First-principles data

1. 4H-carborundum, C–F complex (Cᵢ–Fᵢ), 4H polytype, charge -2, spin 1/2, about Cs symmetry, nucleus: Si with 4 C at 1.80 to 1.93 Å and 1 F at 1.91 Å, 1.8 Å from the atom with the most spin, mean of 2 alike: HSE (remark: the isotropic part lacks core polarization) A_iso(²⁹Si) -29.2 MHz, ²⁹Si dipolar hyperfine coupling T (A∥ = a_iso + 2T) -3.75 MHz
2. H₂S adsorbed on Br-terminated Si(100)-(2×1) with one Br per dimer atom, adsorbed without dissociation, 0.85/nm²: ωB97M-V//r2SCAN+rVV10 (remark: not checked against measurements) adsorption energy (negative if bound) -0.20 eV
3. gas-phase DEA reaction SnFCl + e⁻ → SnF⁻ + Cl: CCSD(T)//ωB97X-D3(BJ) (remark: not checked against measurements) thermodynamic threshold (T = 0 K) 2.90 eV
4. gas-phase dissociative electron attachment e⁻ + BMe2(CH2tBu) → BMe(CH2tBu) + CH3⁻: B2GP-PLYP-D3(BJ)//ωB97X-D3(BJ) (remark: not checked against measurements) thermodynamic threshold (T = 0 K) 4.25 eV
5. formation of the H⁺ fragment ion from gaseous IrO₂H₂⁺ by neutral loss of IrO₂H: ωB97M-V//ωB97X-D3(BJ) (remark: not checked against measurements; unsure, as CCSD(T) disagrees) ΔE_diss(0 K) 5.90 eV
6. CaCuBi (P6₃/mmc, No. 194), geometry optimized at the r²SCAN level: PBEsol + Boltzmann transport with a constant mean free path (remark: the same calculation in r2SCAN missed its lab check; without dispersion, so weakly bound layers or chains may lie too far apart; its Fermi surface is small, so slight doping could change this greatly; it has a gap, or nearly one, in some functional, so may be no metal; the mean Hall coefficient's sign depends on the scattering that is assumed; so anisotropic that a polycrystal's value can lie far from the mean) ordinary low-field Hall coefficient RH for B ∥ a at 295 K (negative for electrons) -107 ×10⁻¹⁰ m³/C, 295 K low-field ordinary Hall coefficient (B along c, electrons negative, holes positive) -1.95 ×10⁻¹⁰ m³/C, directionally averaged low-field Hall coefficient R0 at T = 295 K -71.8 ×10⁻¹⁰ m³/C
7. gallium(III) nitride, Hg dopant on a Ga site (Hg(Ga)), total magnetization (μB): 2 for q = +1, 1 for q = 0: r²SCAN (remark: one charge would lose its carrier to a band; this method missed its lab check) E(0/+) - E_VBM -0.03 eV, E_CBM - E(0/+) 2.40 eV
8. dissociation of gas-phase GaBr₃(C₂H₄)⁺ into GaBr₂(C₂H₄)⁺ and Br: ωB97M-V//ωB97X-D3(BJ) (remark: not checked against measurements) ΔE_diss(0 K) 0.76 eV
9. amorphous Ta₂O₅ film surface with an areal OH density of 4.7/nm², bis(ethylcyclopentadienyl)ruthenium adsorbed on a full inhibitor layer of butanethiol (bound by BuSH + OH* → C4H9S* + H2O; 3.1 per nm²), 1.27 nm² of surface per supercell: ωB97M-V//r2SCAN+rVV10 (remark: not checked against measurements; one patch of a glass that a learned potential made; the slab has a lower form) energy change on adsorption of the intact molecule (negative if bound) -1.00 eV
10. interstitial H in amorphous In-Ga-Zn oxide (In:Ga:Zn = 1:4:1), charge +1, as a hydroxyl whose O is bonded to Ga at 1.84 Å, Zn at 1.93 Å, with the next O 1.61 Å from H: r²SCAN (remark: a learned potential made the glass; this method's wavenumbers just missed their lab check) harmonic vibrational frequency of the O-H stretch 3064 1/cm, d(O–H) 0.993 Å, Bader charge of the hydrogen atom 0.64 e
11. MoF₆* + H* → MoF₅* + HF* on Si-terminated tetragonal MoSi₂(112): optB88-vdW//rev-vdW-DF2 (remark: the same calculation in rev-vdW-DF2 missed its lab check; a much lower path may exist; only an estimate, as no saddle converged; further bonds break past the saddle) activation energy Ea (reference: reactants adsorbed separately) 2.33 eV
12. individual W ad-atom on W(110) whose topmost layer has one in four atoms replaced by Bi: GGA-PBEsol (remark: the same calculation in r2SCAN+rVV10 missed its lab check on metal adatoms; the adatom is metastable, as it's lower once it enters or rearranges the surface; the added element's arrangement is assumed) Ead, free-atom reference (negative for exothermic adsorption) -6.448 eV